{"formula": "Ag2Te2S", "sg": "C2/m", "xc": "vdW-DF2", "density of states within about 0.2 eV of the Fermi level [states/eV per atom]": 0.435}
{"formula": "orthorhombic AgAl3", "sg": "Pmmn", "xc": "OFR2", "density of states within about 0.2 eV of the Fermi level [states/eV per atom]": 0.295}
{"formula": "tetragonal TiTa2Ge2(100) surface", "sg": "P4/mbm", "case": "t_film = 13.4 Å", "xc": "HSE06 hybrid DFT", "density of states within about 0.2 eV of the Fermi level [states/eV per atom]": 0.390}
{"formula": "monoclinic Sr2Ga2Ge(010) surface", "sg": "C2/m", "case": "t_film = 8.4 Å", "xc": "r²SCAN+D3(BJ)-ATM", "density of states within about 0.2 eV of the Fermi level [states/eV per atom]": 0.605}
{"formula": "LaRuGe3", "sg": "I4mm", "case": "(100) surface, 8.8 Å film", "xc": "DFT (PBEsol)", "density of states within about 0.2 eV of the Fermi level [states/eV per atom]": 0.497}
{"formula": "ScPd2Cu", "case": "film with its surfaces parallel to the (100) planes, ~10 Å slab cut parallel to {110} of the tetragonal parent structure, with Mn occupying the outermost Cu sites", "xc": "HSE06 hybrid DFT", "density of states within about 0.2 eV of the Fermi level [states/eV per atom]": 0.430, "spin polarisation near the Fermi level [%]": -8.50, "largest spin moment on one atom [μB]": 4.575}
{"formula": "tetragonal V2CoPd(110) surface", "sg": "P4/mmm", "case": "t_film = 7.4 Å", "xc": "HSE12s", "density of states within about 0.2 eV of the Fermi level [states/eV per atom]": 0.633}
{"formula": "Ag5Cu", "case": "film with its surfaces parallel to the (010) planes, ~8 Å slab cut parallel to {11-20} of the hexagonal parent structure, with Cd occupying the outermost Ag sites", "xc": "HSE06 hybrid DFT", "density of states within about 0.2 eV of the Fermi level [states/eV per atom]": 0.255}
{"formula": "PtZnIn", "case": "film with its surfaces parallel to the (110) planes, with a thickness of about 11 Å", "xc": "r2SCAN meta-GGA", "remark": "doubtful", "density of states within about 0.2 eV of the Fermi level [states/eV per atom]": 0.430}
{"formula": "cubic YScAgCu(110) surface", "sg": "F-43m", "case": "t_film = 7.2 Å", "xc": "r2SCAN meta-GGA", "density of states within about 0.2 eV of the Fermi level [states/eV per atom]": 0.936}
{"formula": "TaPtCuZn", "sg": "F-43m", "case": "(110) surface, 8.7 Å film", "xc": "r²SCAN+D3(BJ)-ATM+SOC", "density of states within about 0.2 eV of the Fermi level [states/eV per atom]": 0.603}
{"formula": "Au4Ag5In", "sg": "C2/m", "case": "(100) surface, 21.7 Å film", "xc": "HSE12", "remark": "doubtful", "density of states within about 0.2 eV of the Fermi level [states/eV per atom]": 0.197}
{"formula": "orthorhombic Mg2ZnSi(010) surface", "sg": "Amm2", "case": "t_film = 11.7 Å", "xc": "HSE06 hybrid DFT", "density of states within about 0.2 eV of the Fermi level [states/eV per atom]": 0.296}
{"formula": "ZrCoSi", "sg": "P4/nmm", "case": "(100) surface, 16.7 Å film", "xc": "HSE06 hybrid DFT", "density of states within about 0.2 eV of the Fermi level [states/eV per atom]": 0.448}
{"formula": "trigonal SrMgAu2Zn2(11-20) surface", "sg": "P-3m1", "case": "t_film = 9.0 Å", "xc": "rMS-RPBEl", "density of states within about 0.2 eV of the Fermi level [states/eV per atom]": 0.452}
{"formula": "tetragonal Ni4Zn", "sg": "I4/m", "xc": "r2SCAN meta-GGA", "density of states within about 0.2 eV of the Fermi level [states/eV per atom]": 0.889, "spin polarisation near the Fermi level [%]": -60.02, "largest spin moment on one atom [μB]": 0.583}